DFT results

harmonic transition-state theory on r2SCAN+rVV10//rev-vdW-DF2 gives the reaction MoH2Cp2* → MoHCp2* + H* on Mo(110) precovered with 4.6 NH per nm² (1.75 nm² cell) (remark: the same calculation in rev-vdW-DF2 missed its lab check on clean surfaces' barriers; may be too fast, as any rise to the separated fragments isn't counted) a log10 of the forward rate constant in s⁻¹ (200 °C) of 11.5, a log10 of the forward rate constant in s⁻¹ (300 °C) of 11.9, a log10 of the forward rate constant in s⁻¹ (400 °C) of 12.1 and a log10 of the reaction probability per collision from the gas (300 °C, if the layer doesn't block it) of 0.0.

harmonic transition-state theory on r2SCAN+rVV10//rev-vdW-DF2 gives the dissociation of adsorbed CH4 into adsorbed CH3 and H on I-precovered Ru(0001) (5.9 I atoms per nm²) (periodic surface cell of 1.02 square nanometres) (remark: the same calculation in rev-vdW-DF2 missed its lab check on clean surfaces' barriers) a log10 of the forward rate constant in s⁻¹ (200 °C) of 4.2, a log10 of the forward rate constant in s⁻¹ (300 °C) of 5.3, a log10 of the forward rate constant in s⁻¹ (400 °C) of 6.0, a log10 of the backward rate constant in s⁻¹ (300 °C, per site at unit coverages) of 9.2 and a log10 of the reaction probability per collision from the gas (300 °C, if the layer doesn't block it) of -4.9.